Simulation summary

At the r2SCAN+U level, tetragonal spinel CuCr2O4 shows a gain of a spin spiral over the lowest collinear order of 0.0 meV per magnetic atom, a twist of the spin spiral of 0 ° per nm and an angle from collinear of the spiral's nearest spins that turn of 0.00 °.

According to r2SCAN+U, CaFe8In4V2O24 (space group P-3m1, trigonal) has a gain of a spin spiral over the lowest collinear order of 11.3 meV per magnetic atom, a twist of the spin spiral of 361 ° per nm, a period of the spin spiral of 10 Å and an angle from collinear of the spiral's nearest spins that turn of 60 °.

According to DFT-r2SCAN, Ba3Ir2O9 (space group R-3m) has a gain of a spin spiral over the lowest collinear order of 0.0 meV per magnetic atom, a twist of the spin spiral of 0 ° per nm and an angle from collinear of the spiral's nearest spins that turn of 0.00 °.

At the r2SCAN+U level, MgMnV(PO4)2F2 (space group P-1) shows a gain of a spin spiral over the lowest collinear order of 0.0 meV per magnetic atom, a share of a twist's cost that competing couplings take away of 25 %, an angle from collinear of the spiral's nearest spins that turn of 0.00 ° and a twist of the spin spiral of 0 ° per nm.

At the DFT-r2SCAN level, Gd4PdO7 (space group C2/m, monoclinic) shows a gain of a spin spiral over the lowest collinear order of 0.0 meV per magnetic atom, a twist of the spin spiral of 0 ° per nm and an angle from collinear of the spiral's nearest spins that turn of 0.00 °.

According to r2SCAN+U, FeAlO3 (space group R3c) has a gain of a spin spiral over the lowest collinear order of 0.0 meV per magnetic atom, a share of a twist's cost that competing couplings take away of 5 %, an angle from collinear of the spiral's nearest spins that turn of 0.00 ° and a twist of the spin spiral of 0 ° per nm.

According to DFT-r2SCAN, Y4Mn3Co3Al2 (space group C2/m, monoclinic) has a gain of a spin spiral over the lowest collinear order of 0.0 meV per magnetic atom, a twist of the spin spiral of 0 ° per nm, an angle from collinear of the spiral's nearest spins that turn of 0.00 ° and a share of a twist's cost that competing couplings take away of 5 %.

At the DFT-r2SCAN level, FePd2Au (space group P4/mmm, tetragonal) shows a gain of a spin spiral over the lowest collinear order of 0.0 meV per magnetic atom, a twist of the spin spiral of 0 ° per nm, an angle from collinear of the spiral's nearest spins that turn of 0.00 ° and a share of a twist's cost that competing couplings take away of 50 %.

At the r2SCAN+U level, TaWO5 (space group C2/c, monoclinic) shows a gain of a spin spiral over the lowest collinear order of 0.0 meV per magnetic atom, an angle from collinear of the spiral's nearest spins that turn of 0.00 ° and a twist of the spin spiral of 0 ° per nm.

At the r2SCAN+U level, Bi17W3O33 (space group P1, triclinic) shows a gain of a spin spiral over the lowest collinear order of 0.0 meV per magnetic atom, an angle from collinear of the spiral's nearest spins that turn of 0.00 ° and a twist of the spin spiral of 0 ° per nm.

At the DFT-r2SCAN level, Ba4TiIr2O12 (space group P6_3mc, hexagonal) shows a gain of a spin spiral over the lowest collinear order of 0.5 meV per magnetic atom, a period of the spin spiral of 9 Å, an angle from collinear of the spiral's nearest spins that turn of 60 ° and a twist of the spin spiral of 415 ° per nm.

At the r2SCAN+U level, WO2 (space group Pbcn) shows a gain of a spin spiral over the lowest collinear order of 0.0 meV per magnetic atom, a twist of the spin spiral of 0 ° per nm, an angle from collinear of the spiral's nearest spins that turn of 0.00 ° and a share of a twist's cost that competing couplings take away of 20 %.

According to r2SCAN+U, Y2CuMnO5 (space group Pmn2_1, orthorhombic) has a gain of a spin spiral over the lowest collinear order of 2.3 meV per magnetic atom, a twist of the spin spiral of 359 ° per nm, a period of the spin spiral of 10 Å and an angle from collinear of the spiral's nearest spins that turn of 64 °.

According to r2SCAN+U, FeGaO3 (space group P6_3/mmc, hexagonal) has a gain of a spin spiral over the lowest collinear order of 17.9 meV per magnetic atom, a twist of the spin spiral of 756 ° per nm, a period of the spin spiral of 5 Å and an angle from collinear of the spiral's nearest spins that turn of 60 °.

At the DFT-r2SCAN level, Sr2RhO5 (space group Pnma, orthorhombic) shows a gain of a spin spiral over the lowest collinear order of 1.0 meV per magnetic atom, a twist of the spin spiral of 199 ° per nm, a period of the spin spiral of 18 Å and an angle from collinear of the spiral's nearest spins that turn of 89 °.

At the r2SCAN+U level, Y2W2O7 (space group C2/m) shows a gain of a spin spiral over the lowest collinear order of 0.0 meV per magnetic atom, a share of a twist's cost that competing couplings take away of 10 %, an angle from collinear of the spiral's nearest spins that turn of 0.00 ° and a twist of the spin spiral of 0 ° per nm.

According to r2SCAN+U, FeVO3 (space group R3c, rhombohedral) has a gain of a spin spiral over the lowest collinear order of 0.0 meV per magnetic atom, a twist of the spin spiral of 0 ° per nm and an angle from collinear of the spiral's nearest spins that turn of 0.00 °.

According to r2SCAN+U, ZnMnO2 (space group P3m1, trigonal) has a gain of a spin spiral over the lowest collinear order of 10.8 meV per magnetic atom, a twist of the spin spiral of 731 ° per nm, a period of the spin spiral of 5 Å and an angle from collinear of the spiral's nearest spins that turn of 60 °.

At the r2SCAN+rVV10 level, SnReCl6 (space group P-31c) shows a gain of a spin spiral over the lowest collinear order of 3.1 meV per magnetic atom, a twist of the spin spiral of 358 ° per nm, a period of the spin spiral of 10 Å and an angle from collinear of the spiral's nearest spins that turn of 7 °.

At the r2SCAN+U level, Y4FeTaO10 (space group Pm, monoclinic) shows a gain of a spin spiral over the lowest collinear order of 0.5 meV per magnetic atom, a twist of the spin spiral of 134 ° per nm, a period of the spin spiral of 27 Å and an angle from collinear of the spiral's nearest spins that turn of 25 °.

According to DFT-r2SCAN, Fe5SiB2 (space group I4/mcm, tetragonal) has a gain of a spin spiral over the lowest collinear order of 0.0 meV per magnetic atom, an angle from collinear of the spiral's nearest spins that turn of 0.00 ° and a twist of the spin spiral of 0 ° per nm.

According to DFT-r2SCAN, GdVO4 (space group I4_1/amd, tetragonal) has a gain of a spin spiral over the lowest collinear order of 0.0 meV per magnetic atom, an angle from collinear of the spiral's nearest spins that turn of 0.00 ° and a twist of the spin spiral of 0 ° per nm.

At the DFT-r2SCAN level, Cu2ZnO4 (space group Fd-3m, cubic) shows a gain of a spin spiral over the lowest collinear order of 5.5 meV per magnetic atom, a twist of the spin spiral of 241 ° per nm, a period of the spin spiral of 15 Å and an angle from collinear of the spiral's nearest spins that turn of 50 °.

According to DFT-r2SCAN, Fe2MoO6 (space group Pbcn, orthorhombic) has a gain of a spin spiral over the lowest collinear order of 0.0 meV per magnetic atom, a twist of the spin spiral of 0 ° per nm, an angle from collinear of the spiral's nearest spins that turn of 0.00 ° and a share of a twist's cost that competing couplings take away of 0.00 %.